Calculated properties

formula & space group & functional & result \\
\hline
Sr$_{3}$MgO & Pm-3m & r²SCAN+rVV10 & real part ε$_{1}$ of the complex permittivity for 633 nm light 0.58; optical dielectric constant (imaginary part, 633 nm) 8.0 \\
ZnTiTeO$_{6}$ & P-31c & DFT (r2SCAN) & magnitude of the O quadrupole coupling constant 6.01 MHz; frequency of the uppermost O NQR line 1.68 MHz \\